r2SCAN+rVV10 predicts that rhombohedral SnLa₆Te₇ [R3] has a density of 6.78 g cm⁻³, an energy relative to competing phases of -16 meV atom⁻¹ and an E_coh per atom of 5.09 eV/atom.

r2SCAN+rVV10 gives the (101) surface of BaAg2SiS4 [I-42m] a surface energy of 0.64 J m-2.

HSEsol predicts that monoclinic SnZn₁₃Cd₇Mg₇Te₂₈ [C2] has a theoretical fundamental gap including spin–orbit effects of 1.42 eV, a density of 5.24 g cm⁻³ and an energy relative to competing phases of 33 meV atom⁻¹.

DFT-r2SCAN predicts that TlAg2Zn2(AsO4)3 [I41/acd] has a bulk elastic modulus of 117 GPa.

DFT-PBEsol predicts that a neutral O vacancy (V(O)) in rhombohedral lanthanum aluminum oxide [R-3c] has a M_tot(with vacancy) − M_tot(pristine) of 0.00 μB.

DFT-r2SCAN gives trigonal WLu₂Ba₃O₉ [P-3m1] a shear modulus of 84 GPa and a Young's modulus of 209 GPa.

DFT-r2SCAN gives cubic PtRh₆Mg₄As₆ [Im-3m] an E_form of -0.67 eV/atom.

a search for hops corrected in HSE06 (with a learned potential, which alone relaxed some or all structures) predicts that pyrochlore Lu2Ge2O7 [Fd-3m] (ion: H, by: interstitial, directions: 3) has a HSE06 3D percolation barrier for interstitial H migration of 0.69 eV.